transition-state theory on r2SCAN+rVV10 predicts that the etch step (*O)2SiF2 + CHF3(g) → (*O)SiF3 + *OCHF2 (CHF3 breaking the Si-O back bond) on α-quartz SiO2(0001) with 9.7 geminal silanols per nm² (1.44 nm² cell) (remark: this method missed its lab check on barriers) has a log10 of the rate of crossing the barrier in s⁻¹ (from the gas at 1 Torr, per free site, 25 °C) of -41.4, a log10 of the rate of crossing the barrier in s⁻¹ (from the gas at 1 Torr, per free site, 250 °C) of -23.6, a log10 of the rate of crossing the barrier in s⁻¹ (from the gas at 1 Torr, per free site, 600 °C) of -13.8, a log10 of the rate constant of crossing the barrier in s⁻¹ (from the adsorbed state, 25 °C) of -36.5, a log10 of the rate constant of crossing the barrier in s⁻¹ (from the adsorbed state, 250 °C) of -16.5 and a log10 of the rate constant of crossing the barrier in s⁻¹ (from the adsorbed state, 600 °C) of -5.8. transition-state theory on r2SCAN+rVV10 predicts that the etch step (*Si)2(*SiH)SiH + H2(g) → (*Si)2SiH2 + *SiH2 (H2 breaking the Si-Si dimer bond) on Si(100)-(2×1), with one H on each dimer atom (1.18 nm² cell) (remark: this method missed its lab check on barriers) has a log10 of the rate of crossing the barrier in s⁻¹ (from the gas at 1 Torr, per free site, 25 °C) of -37.9, a log10 of the rate of crossing the barrier in s⁻¹ (from the gas at 1 Torr, per free site, 250 °C) of -19.6 and a log10 of the rate of crossing the barrier in s⁻¹ (from the gas at 1 Torr, per free site, 600 °C) of -9.8.